Simulation summary

Compound & Symmetry & System & expt. & Theory & Result \\
\hline
Th2Ru2Pb & P4/mbm & - & - & r2SCAN & ρ 12.72 g/cm3; E_compound − E_competing phases 96 meV/atom; E_coh 5.89 eV per atom; density of states at the Fermi level 0.68 per eV per atom \\
Hg₃S₂F₂ & I2₁3, No. 199 & - & density = 8.64 g/cm³ (powder, pycnometry) & r2SCAN+rVV10 & ρ 8.83 g/cm3; E_compound − E_competing phases -62 meV/atom; E_coh 2.37 eV per atom \\
zircon-type ScPO₄ & - & - & density = 3.7 g/cm³ (tetragonal) & r2SCAN & ρ 3.69 g/cm3; E_compound − E_competing phases -152 meV/atom; E_coh 6.29 eV per atom \\
Nb5CuSn3 & P63/mcm & - & - & BEEF-vdW & ρ 8.72 g/cm3; density of states at the Fermi level 0.58 per eV per atom \\
Na3B2H6(BH4) & Pm & - & - & r2SCAN & ρ 1.06 g/cm3; E_compound − E_competing phases 28 meV/atom; E_coh 3.17 eV per atom \\
Sc₂AlF₉ & P-3m1, No. 164 & - & - & r2SCAN & ρ 2.72 g/cm3; E_compound − E_competing phases 6 meV/atom; E_coh 5.75 eV per atom \\
V₂O₃(SeO₄)₂ & C2/c, No. 15 & - & - & r2SCAN & ρ 3.70 g/cm3; E_compound − E_competing phases 28 meV/atom; E_coh 4.47 eV per atom \\
ReOsIr2 & Pmma & no spin & - & r2SCAN & ρ 22.26 g/cm3; E_coh 7.63 eV per atom; density of states at the Fermi level 0.69 per eV per atom \\
Na₂CoIrS₄ & C2/m, No. 12 & - & - & r2SCAN+rVV10 & ρ 5.23 g/cm3; E_compound − E_competing phases 6 meV/atom; E_coh 4.24 eV per atom \\
Na₂SnO₃ & C2/c, No. 15 & - & - & r2SCAN & ρ 4.90 g/cm3; E_compound − E_competing phases -107 meV/atom; E_coh 4.25 eV per atom \\
K₃SbS₄ & Cmc2₁, No. 36 & - & - & r2SCAN+rVV10 & ρ 2.69 g/cm3; E_compound − E_competing phases -42 meV/atom; E_coh 3.31 eV per atom \\
hexagonal La₂O₃ & P-3m1, No. 164 & - & density = 6.51 g/cm³ (theoretical full density), cohesive energy = 7.0141 eV per atom (0 K) & r2SCAN & ρ 6.58 g/cm3; E_compound − E_competing phases -448 meV/atom; E_coh 6.96 eV per atom \\
TiFeOsSi & F-43m, No. 216 & - & - & r2SCAN & ρ 10.66 g/cm3; E_compound − E_competing phases 41 meV/atom; E_coh 6.13 eV per atom \\
LaNiAl4 & Cmcm & - & - & r2SCAN & ρ 4.61 g/cm3; E_compound − E_competing phases 33 meV/atom; E_coh 4.38 eV per atom; density of states at the Fermi level 0.33 per eV per atom \\
ZnHfS₃ & Pnma, No. 62 & - & - & r2SCAN & ρ 4.97 g/cm3; E_compound − E_competing phases 77 meV/atom; E_coh 4.74 eV per atom \\
CsCl-type LaIn & Pm-3m, No. 221 & - & - & r2SCAN+rVV10 & ρ 6.92 g/cm3; E_coh 4.08 eV per atom; density of states at the Fermi level 0.41 per eV per atom \\
CaGaC₃ & P6/mmm, No. 191 & - & - & r2SCAN & ρ 3.48 g/cm3; E_compound − E_competing phases -37 meV/atom; E_coh 5.84 eV per atom; density of states at the Fermi level 0.20 per eV per atom \\
Cs₃Sr₂Al₁₀Ge₂ & I4/mmm, No. 139 & - & - & r2SCAN+rVV10 & ρ 3.09 g/cm3; E_coh 3.27 eV per atom \\
ordered Rb₀.₅Na₀.₅O & P6₃/mmc, No. 194 & - & - & r2SCAN & ρ 3.48 g/cm3; E_compound − E_competing phases 15 meV/atom; E_coh 3.02 eV per atom \\
PtTeS & P31c & - & - & r2SCAN+D4 & ρ 8.07 g/cm3; E_compound − E_competing phases 104 meV/atom \\
HgTa2O6 & P-31m & - & - & r2SCAN+rVV10 & ρ 9.39 g/cm3; E_coh 6.34 eV per atom \\